Simulation summary

Compound, Space group, Theory, Highest plasma frequency ωp in any direction [eV], Plasma frequency ratio (largest/intermediate)
Mo3RaSe3, No. 176, r2SCAN+rVV10, 4.30, 6.7
AgHgY, No. 47, r2SCAN+rVV10, 4.83, 1.3
NaO9W3, No. 65, r2SCAN+rVV10, 4.07, 1.0